aqueous cleavage of the Ge-O bond of Ge(GeH3)3-OGeH3 (a cluster model of germanium's native oxide) by water, 3 additional explicit water molecules, pure water, direct pathway without an adduct by PBE0-D3(BJ)/SMD//B3LYP-D4 (remark: this method missed its lab check) → Gibbs free energy of the reactant complex relative to the separated reactants at 25 °C 6.9 kJ/mol, relative free energy of the TS (Ge-O formation, Ge-O cleavage and 4 H transfers, separated reactants = 0, 25 °C) 100.8 kJ/mol, Gibbs free energy of the product complex relative to the separated reactants at 25 °C 16.1 kJ/mol